TiWRu6Al4 (#51), 2 + 2 superlattice; PET-MAD-S 1.6 (machine-learned potential); bulk modulus 204 GPa
NbIrSi (F-43m); HSE06; bulk modulus 228 GPa
HfScGa4 (#47), 1 + 1 superlattice; SevenNet-0 (machine-learned potential); bulk modulus 103 GPa
CdY3Al2 (#123); PBEsol; bulk modulus 66 GPa
KNaCu2Se2 (#164); r2SCAN; bulk modulus 41 GPa
ordered Mo0.5W0.5N2 (#187), 1 + 1 superlattice; PBEsol; bulk modulus 367 GPa
Mn4Co2SnSi (P-4m2), 1 + 1 superlattice; MACE-MPA-0 (machine-learned potential); bulk modulus 128 GPa
HfTaMn2 (#123); PET-OMat-S (machine-learned potential); bulk modulus 183 GPa
V5Cr (#65); MACE-MPA-0 (machine-learned potential); bulk modulus 208 GPa
MgAl2Se4 (I-4); PBEsol; bulk modulus 36 GPa
ordered TaMo1.5W1.5 (#47), 1 + 1 superlattice; EAM (force field); bulk modulus 256 GPa
Ir2Co3Ni3 (Pmm2), 1 + 1 superlattice; SevenNet-0 (machine-learned potential); bulk modulus 190 GPa
FeIr4ZnGa2 (#123); PBEsol; bulk modulus 252 GPa
MoWSiGe3 (Amm2), 1 + 1 superlattice; r2SCAN; bulk modulus 193 GPa
BaCo3Pb2 (#191); HISS (remark: doubtful: the cell isn't fully relaxed); bulk modulus 54 GPa
Mg2CoRhGa3 (#8), 1 + 1 superlattice; PET-OMat-S (machine-learned potential); bulk modulus 81 GPa